First-principles data

Hf4InSiC2 (space group P-6m2)
functional: r²SCAN
reflectance (450 nm): 45 %
reflectance (550 nm): 50 %
reflectance (633 nm): 56 %
reflectance (650 nm): 56 %

cubic HgTh3C (space group #221)
functional: r²SCAN
reflectance (450 nm): 59 %
reflectance (550 nm): 63 %
reflectance (633 nm): 61 %
reflectance (650 nm): 61 %

Zr3Ga (space group Pm-3n)
functional: r²SCAN
reflectance (450 nm): 61 %
reflectance (550 nm): 60 %
reflectance (633 nm): 61 %
reflectance (650 nm): 61 %

La6ScMg5 (space group Cmmm)
functional: r²SCAN
reflectance (450 nm): 59 %
reflectance (550 nm): 57 %
reflectance (633 nm): 61 %
reflectance (650 nm): 61 %

hexagonal PtScGe (space group #189)
functional: r²SCAN
reflectance (450 nm): 52 %
reflectance (550 nm): 47 %
reflectance (633 nm): 46 %
reflectance (650 nm): 47 %

tetragonal Rh2Mg4Sr (space group #136)
functional: r²SCAN
reflectance (450 nm): 57 %
reflectance (550 nm): 62 %
reflectance (633 nm): 64 %
reflectance (650 nm): 64 %

monoclinic Ga4Ni2Ca3 (space group #12)
functional: r²SCAN
reflectance (450 nm): 51 %
reflectance (550 nm): 60 %
reflectance (633 nm): 63 %
reflectance (650 nm): 63 %

tetragonal AlY2LiO (space group #123)
functional: r²SCAN
reflectance (450 nm): 39 %
reflectance (550 nm): 44 %
reflectance (633 nm): 48 %
reflectance (650 nm): 48 %

fluorite-type lutetium dihydride
functional: r²SCAN
reflectance (450 nm): 29 %
reflectance (550 nm): 15 %
reflectance (633 nm): 2 %
reflectance (650 nm): 1 %

HfRhIrIn (space group I-4m2)
functional: r²SCAN
reflectance (450 nm): 45 %
reflectance (550 nm): 47 %
reflectance (633 nm): 53 %
reflectance (650 nm): 55 %

monoclinic Ga5Ag7 (space group #12)
functional: r²SCAN
reflectance (450 nm): 75 %
reflectance (550 nm): 74 %
reflectance (633 nm): 75 %
reflectance (650 nm): 76 %

C14 LuMg2 (space group P63/mmc)
functional: r²SCAN
reflectance (450 nm): 61 %
reflectance (550 nm): 48 %
reflectance (633 nm): 57 %
reflectance (650 nm): 62 %